Computed values

Within transition-state theory on optB88-vdW//r2SCAN+rVV10, the reaction MoO2Cl2 → MoO2Cl* + Cl* at a full inhibitor layer of 3-hexyne (bound by hexyne → C6H9* + ½ H2; 3.2 per nm²), less one molecule per cell, on clean Ru(0001) surface (1.57 nm² cell, gas at 10 Pa) (remark: not checked against measurements; from a constrained structure, not a true saddle; the top may be a constrained point on the way into the layer; with estimated vibrations) is found to have a Arrhenius activation energy of the reaction from the adsorbed state (400 °C) of 0.23 eV, a log10 of the rate constant of the reaction from the adsorbed state in s⁻¹ (400 °C) of 10.9, a log10 of the reverse rate constant in s⁻¹ (400 °C) of -0.3 and a log10 of the reaction probability per collision (400 °C) of -2.1. a pair of neutral Mg and Ge atoms in vacuum (lowest electronic state found, head-on collision, by centre-of-mass energy) was studied in scalar-relativistic CCSD(T) (remark: not checked against measurements), where its distance of closest approach (at 1000 eV) equals 0.4557 Å and its distance of closest approach (at 3000 eV) equals 0.3018 Å.